First-principles data

intermetallic V<sub>3</sub>Co<sub>2</sub> (C2/c) by r2SCAN → cell length a 8.809 Å, unit-cell parameter b 4.418 Å, lattice parameter c 6.543 Å, theoretical density 7.542 g/cm³, mean NN distance 2.350 Å, conventional unit cell angle β 110.6 deg
intermetallic ZrRhPdAg (Pmmm) by HSE06 (remark: doubtful: it includes the strain energy of another functional's geometry) → formation energy from the elements -0.69 eV per atom
intermetallic CoPt<sub>3</sub> (Pm-3m) by PBEsol+SOC → N(E) within ~0.2 eV of E<sub>F</sub> 1.383 states/eV per atom, maximum atom-resolved spin moment 1.845 μ_B, maximum on-site orbital magnetic moment (absolute value) 0.057 μ_B [measured: ordered moment = 1.64 μB (L1_2 ordered, for Co, bulk, chemically ordered, polarized neutron scattering)]
NaCl-type BaS, +2.4% (111) biaxial strain by mBEEF → theoretical E<sub>g</sub> 2.94 eV [measured: unstrained BaS (NaCl structure, Fm-3m): band gap = 3.81 eV (2 K, indirect, X-Gamma)]